First-principles data

When Au2Al (space group Fmmm) is calculated with GGA-PBEsol, the density of electronic states g(E) within roughly 0.4 eV on either side of the Fermi level is 0.231 states/eV per atom.
We ran HSE on Cd substituting for Al in Rh3Al (space group P4/mbm) (1 in 8) and found that its density of electronic states g(E) within roughly 0.4 eV on either side of the Fermi level is 0.576 states/eV per atom.
When LaFeAl4 (space group Pmma) is calculated with GGA-PBEsol, the density of electronic states g(E) within roughly 0.4 eV on either side of the Fermi level is 0.588 states/eV per atom.
When MgAu6 (space group P4/mmm) is calculated with HISS, the density of electronic states g(E) within roughly 0.4 eV on either side of the Fermi level is 0.228 states/eV per atom.
We ran PBEsol+U on rock-salt titanium nitride and found that its density of electronic states g(E) within roughly 0.4 eV on either side of the Fermi level is 0.396 states/eV per atom.
We ran r²SCAN on CaRh2B2 (space group Fddd) and found that its density of electronic states g(E) within roughly 0.4 eV on either side of the Fermi level is 0.209 states/eV per atom.
When VPd6Cu5 (space group Cmmm) is calculated with r2SCAN+SOC, the density of electronic states g(E) within roughly 0.4 eV on either side of the Fermi level is 0.570 states/eV per atom.
When the neutral Al(La) defect in La2Au3GaAl4 (space group P-4m2) (30-atom cell) is calculated with GGA-PBEsol, the density of electronic states g(E) within roughly 0.4 eV on either side of the Fermi level is 0.445 states/eV per atom.
We ran r²SCAN on the neutral v(Rh) defect (site 3 of 3) in V3Rh5 (space group Amm2) (32-atom cell) and found that its density of electronic states g(E) within roughly 0.4 eV on either side of the Fermi level is 1.013 states/eV per atom.
We ran rVV10 on Hg substituting for In in Ca2Au3InAl4 (space group P-4m2) (1 in 4) and found that its density of electronic states g(E) within roughly 0.4 eV on either side of the Fermi level is 0.416 states/eV per atom.
We ran GGA-PBEsol on a neutral Sc vacancy (15-fold site) in Sc10As3Se3 (space group P31m) (48-atom cell) and found that its density of electronic states g(E) within roughly 0.4 eV on either side of the Fermi level is 0.738 states/eV per atom.
When Ag2Ga3Al6 (space group R-3m) is calculated with GGA-PBEsol, the density of electronic states g(E) within roughly 0.4 eV on either side of the Fermi level is 0.351 states/eV per atom.